DFT results

r2SCAN+rVV10 predicts that orthorhombic SO₂ in Aea2, #41 has a computed Eg^dir of 3.57 eV.
r2SCAN predicts that tetragonal Ba₃Sc₂O₅I₂ in I4/mmm, #139 has a heat of formation of -3.1 eV atom⁻¹.